Simulation summary

Ta4Co5As5 (I-4) by DFT (r2SCAN) -> principal EFG component Vzz at the Ta site -2.33 ×10²¹ V/m², (Vxx − Vyy)/Vzz at the Ta site 0.96, magnitude of CQ(Ta) 179 MHz, highest Ta NQR frequency 34.5 MHz